First-principles data

Sr2PtCu [R3m, No. 160] (in the Sr2NiCu lattice) was studied in SCAN+rVV10, where its density of states within about 0.2 eV of the Fermi level equals 0.719 states/eV per atom and its mean Fermi velocity equals 4.260 10⁵ m/s.
Within DFT-r2SCAN, V4ReMo3 [Fmmm] is found to have a volume of 14.3 Å³ per atom.
Within PET-OMat-S (machine-learned potential), Ba2Sb [I4/mmm, No. 139] (uniaxial [110] strain of -0.5%) is found to have a volume of 44.2 Å³ per atom.
SnSi5 [I-4m2, No. 119] was studied in rMGGAC, where its mean electron effective mass equals 0.28 electron masses.